{"formula": "Pd2Si", "sg": "Fm-3m", "xc": "rMGGAC", "density of states within about 0.4 eV of the Fermi level [states/eV per atom]": 0.476}
{"formula": "CdHgSe2", "sg": "R-3m", "xc": "HSE12s+SOC", "density of states within about 0.4 eV of the Fermi level [states/eV per atom]": 0.304}
{"formula": "Fe2Co4ZnSi", "sg": "P4/nmm", "case": "2 + 2 superlattice", "xc": "r2SCAN meta-GGA", "density of states within about 0.4 eV of the Fermi level [states/eV per atom]": 0.394, "spin polarisation near the Fermi level [%]": -11.68, "shear modulus (Hill average) [GPa]": 107.7, "Young's modulus (Hill average) [GPa]": 275.6, "largest spin moment on one atom [μB]": 2.952, "orbital moment of the most magnetic element [μB]": 0.039}
{"formula": "ordered Ta0.5Nb0.5Te2", "sg": "P3m1", "case": "2 + 2 superlattice", "xc": "DFT-LDA", "density of states within about 0.4 eV of the Fermi level [states/eV per atom]": 0.773}
{"formula": "ordered Ag2In0.5Ga0.5", "sg": "Amm2", "case": "1 + 1 superlattice", "xc": "WC", "density of states within about 0.4 eV of the Fermi level [states/eV per atom]": 0.280}
{"formula": "Y3PAs2", "sg": "I4/mmm", "xc": "DFT (PBEsol)", "density of states within about 0.4 eV of the Fermi level [states/eV per atom]": 0.128, "highest zone-centre vibration of the computed cell [cm⁻¹]": 275.4}
{"formula": "MAX-phase V2GaC", "xc": "WC", "density of states within about 0.4 eV of the Fermi level [states/eV per atom]": 0.582}
{"formula": "PtPdGe", "sg": "P4/nmm", "xc": "DFT-LDA", "density of states within about 0.4 eV of the Fermi level [states/eV per atom]": 0.192}
{"formula": "B1 ZnTe", "xc": "r2SCAN meta-GGA", "density of states within about 0.4 eV of the Fermi level [states/eV per atom]": 0.431}
{"formula": "GdCuSi", "sg": "P63/mmc", "xc": "r2SCAN meta-GGA", "density of states within about 0.4 eV of the Fermi level [states/eV per atom]": 0.387, "spin polarisation near the Fermi level [%]": 39.74, "largest spin moment on one atom [μB]": 6.832}
{"formula": "NpGa2", "sg": "P6/mmm", "xc": "PBEsol+SOC", "density of states within about 0.4 eV of the Fermi level [states/eV per atom]": 1.329, "largest spin moment on one atom [μB]": 3.148, "largest orbital moment on one atom, in size [μB]": 2.587}
{"formula": "CVMo", "sg": "P-3m1", "case": "4 + 4 superlattice", "xc": "AM05", "density of states within about 0.4 eV of the Fermi level [states/eV per atom]": 0.547}
{"formula": "AgAuAl2", "sg": "Pm", "case": "3 + 3 superlattice", "xc": "r²SCAN-L", "density of states within about 0.4 eV of the Fermi level [states/eV per atom]": 0.226}
{"formula": "TiMoS2Se2", "sg": "P3m1", "xc": "DFT-LDA", "density of states within about 0.4 eV of the Fermi level [states/eV per atom]": 0.304}
{"formula": "SnPbTe2", "sg": "P-6m2", "case": "2 + 2 superlattice", "xc": "r2SCAN meta-GGA", "density of states within about 0.4 eV of the Fermi level [states/eV per atom]": 0.126}
{"formula": "MgHf2", "sg": "R-3m", "xc": "HSE06 hybrid DFT", "density of states within about 0.4 eV of the Fermi level [states/eV per atom]": 0.415}